vdW-DF3-opt2 predicts that a (100)-oriented La2Sc2BiSb surface in I4mm, No. 107 (9.0 Å thick film) has a D(E) averaged from about 0.2 eV below to about 0.2 eV above E_F of 1.634 states/eV per atom. LDA gives the (100) surface of SrNi2P2 in I4/mmm (15.6 Å film) an electron work function of 4.23 eV. r2SCAN predicts that a (100)-oriented ZrTi2In5 surface in I4/mmm, No. 139 (6.4 Å thick film) has a D(E) averaged from about 0.2 eV below to about 0.2 eV above E_F of 0.972 states/eV per atom. r2SCAN predicts that a (010) slab of SrNiF4 (thickness: approx. 7 Å, indexing: ordered cell, substitution: Br for outermost F) has a calculated electronic band gap of 2.17 eV. HSE03 predicts that the (110) surface of Au2Ag3Cu2 in Cmmm (12.0 Å film) has an electron work function of 4.35 eV. EAM (force field) gives PtAg2Cu3 in R3m, No. 160 a bulk modulus K of 134 GPa. PBEsol predicts that K4Li2AlGaP4 in I222, No. 23 has a m_e* of 0.68 m₀. PBEsol+DMFT gives Fe3Co in I4/mmm, No. 139 a maximum long-time d-shell magnetic moment in the paramagnetic phase of 2.010 μ_B and a maximum instantaneous local moment of a d shell of 2.450 μ_B.